Formula & Space group & Functional & Bulk modulus B$_0$ [GPa] \\
\hline
ordered Ba$_{0.5}$Sr$_{0.5}$PbTe$_2$ & P2/m & DFT-r2SCAN & 37 \\